Formula & Space group & Functional & Calculated minimum vertical band gap [eV] \\
\hline
Sr2SH2 & I4/mmm & SCAN & 3.115 \\